DFT-r2SCAN gives PdCu3Zn (C2/m) a reflectance (450 nm) of 59 %, a reflectance (550 nm) of 69 %, a reflectance (633 nm) of 75 % and a reflectance (650 nm) of 76 %. DFT-r2SCAN gives Ti5Sn3 (P63/mcm) a mean Bader basin volume (Ti) of 13.4 Å³ and a mean Bader basin volume (Sn) of 28.2 Å³. r2SCAN shifted to the HSE06 gap predicts that orthorhombic ordered Cs₀.₂₅Li₀.₇₅Cl (Cmcm) has a refractive index at long wavelengths of 1.65, an electronic permittivity of 2.71, a refractive index at 589 nm of 1.66, a birefringence at long wavelengths of 0.014, a birefringence at 589 nm of 0.015 and a Abbe number of 51. DFT-HSE06 gives tetragonal MgAc₂GeO₆ (P4/mmm) a calculated least direct gap of 5.35 eV, a calculated band gap with spin-orbit coupling of 5.13 eV and a calculated least direct gap with spin-orbit coupling of 5.24 eV.